Pd3Ru2Sb5 in No. 62 (compare: mixture) was studied in BEEF-vdW, where its formation energy in BEEF-vdW equals -0.262 eV per atom, its spread of the formation energy over BEEF-vdW's ensemble equals 0.127 eV per atom, its spread of the energy above the mixture of its competing phases equals 10 meV per atom and its share of the ensemble in which it lies below the mixture of its competing phases equals 5 %.
Within PBEsol+DMFT at 600 K with a fixed double counting, MgMn4AlB4 in Pmmm (double counting: fixed, bands: pbesol, kelvin: 600) is found to have a magnetic ions' share of the states at the poorer edge of the gap by DMFT, taken as 0 if there is no gap or a wide band sets it of 0.00 %.
Pt2HfMgSb2 in No. 160 was studied in r²SCAN+rVV10, where its bulk modulus equals 126 GPa.
Within r²SCAN+DMFT at 600 K with a fixed double counting, NbZr3C4 in No. 166 is found to have a magnetic ions' share of the states at the poorer edge of the gap by DMFT, taken as 0 if there is no gap or a wide band sets it of 0.00 %.
Within DFT-r2SCAN, LaCmAu2 in P21/m is found to have a calculated band gap of 0.00 eV.
Within DFT-r2SCAN, CdGaAsPo in P3m1 is found to have a volume of 29.7 Å³ per atom.
NbV6W2 in P-3m1 was studied in DFT-r2SCAN, where its shear modulus equals 75 GPa and its Young's modulus equals 198 GPa.
Within r²SCAN+rVV10, Ga2LiSbSe2 in No. 119 is found to have a density of 4.75 g/cm³, an energy above competing phases of 65 meV/atom and a cohesive energy of 3.35 eV/atom.
Within r²SCAN+rVV10, Ti3NbAs5 in R3m is found to have a density of 6.16 g/cm³, an energy above competing phases of 101 meV/atom, a cohesive energy of 4.92 eV/atom and a states at Fermi level of 0.57 per eV per atom.
Within DFT-PBEsol, the Zr3O (10-12) surface in No. 180 is found to have a work function of 3.36 eV.
NbTiLaCaO6 in No. 9 was studied in DFT-r2SCAN, where its volume equals 12.3 Å³ per atom.
Within DFT-r2SCAN, AgGa3As2Se2 in P-4m2 is found to have a shear modulus of 28 GPa and a Young's modulus of 74 GPa.
When CsSb (P212121) is measured, the band gap is 0.8 eV. CsSb in No. 19 was studied in DFT-HSE06, where its calculated band gap equals 1.12 eV.
the Al3Ir3Mn2 (101) surface in No. 123 was studied in DFT-r2SCAN, where its work function equals 4.57 eV.
In experiments on MgGeP2 (sphalerite, F-43m), the band gap is 2.0 eV. chalcopyrite MgGeP2 was studied in DFT-HSE06, where its calculated band gap equals 2.11 eV.
Within DFT-r2SCAN, the Fe7As17 (10-1) surface in No. 12 is found to have a surface energy of 0.87 J/m².